We ran PET-OMat, Reuss's bound at 300 K, on a structure that the potential relaxed and DFT didn't on Dy2Ni2As in No. 194 and found that its Reuss-averaged bulk modulus BR at 300 K (ML potential) is 81.3 GPa.

When Na3TaTe4 in No. 217 (compare: mixture) is calculated with DFT (PBEsol), the volume V from the PBE functional revised for solids (PBEsol) is 30.77 Å^3/atom and the PBEsol formation enthalpy ΔHf at 0 K is -0.559 eV per atom.